Calculated properties

According to DFT-LDA, gamma-elemental nitrogen (at 4 GPa) has a direction-averaged hole mass mh (harmonic mean) of 3.651 m_e.

According to DFT (PBEsol), Ta₄CoFe₃ (space group P4/mmm) has a single-crystal elastic constant C13 of 188.2 GPa, a single-crystal elastic constant C33 of 338.6 GPa, a single-crystal elastic constant C44 of 65.34 GPa, a maximum local spin moment of 1.200 μ_B, a ν (Hill average) of 0.368 and a longitudinal wave velocity of the polycrystalline aggregate of 4.832 km/s.

At the r2SCAN meta-GGA level, Ag7Al (space group P-1) shows a density of states N(E) averaged over approximately EF ± 0.2 eV of 0.262 states/eV per atom.

According to PET-MAD-S 1.6 (machine-learned potential), KAgCrO₄ (space group I4̄) (remark: doubtful: it relaxed to a cell whose proportions differ from the given one's by over 8%) has a lowest optical-branch frequency at the BZ center (negative for an imaginary mode) of 38.89 cm⁻¹.